| formula | symmetry | theory | mean radius of the first coordination shell around the scandium site [Å] |
|---|---|---|---|
| Sc₂STe₂ | Cm, monoclinic | r2SCAN+D3(BJ) | 2.744 |
| KSc2NbO6 | C2/m | DFT-r2SCAN | 2.273 |
| SbSc3Se6 | P21/m | r2SCAN+D3(BJ) | 2.699 |
| Bi₄Sc₄Se₈TeS₃ | Pm, monoclinic | rev-vdW-DF2 | 2.718 |
| Sc8Co4SnSb3 | Cm | DFT-PBEsol | 2.710 |